Task: estimate the r2SCAN+rVV10 result for the reaction Ti-O + H2O → Ti-OH + H-O of one molecule with one Ti-O bond in TiSi2O6 (amorphous) (at one 1.79 Å bond picked as typical, with the attacked Ti bonded to 4 O, and the leaving O to 1 Si and 1 Ti at an angle of 165° to the bond, in the product) (remark: a learned potential made the glass; other bonds change too; the attacked bond doesn't fully break).
Answer: distance from the attacked Ti to the leaving O 2.18 Å, distance from the attacked Ti to the molecule's O 1.82 Å, distance from the molecule's O to the transferred H 3.23 Å and distance from the leaving O to the transferred H 0.99 Å

Q: What does HSE06 give for Ni_W defect in a free-standing 2H-WSe2 monolayer?
A: The most stable charge with Fermi level in mid gap is 0.00 e, the highest stable charge is 1 e and the lowest stable charge is -1 e.

Q: What does PBE0-D3(BJ) give for the gas-phase reaction HfCl3(NiPr2) → HfHCl3 + iPrN=CMe2 (remark: not checked against measurements)?
A: The reaction enthalpy at 298 K is 218.5 kJ/mol and the reaction entropy at 298 K and 1 bar is 197 J/(mol K).

Q: What does PBEsol give for a random distribution of molybdenum vacancies in trimolybdenum silicide (Mo3Si) (Pm-3n, #223) (4% of Mo sites, equivalent to 3.1 per 100 total lattice sites)?
A: The density of states at the Fermi level is 0.50 states/(eV atom).